r²SCAN+rVV10 run on TlEuSe2 (R-3m, rhombohedral) finished: V/N = 29 Å³ per atom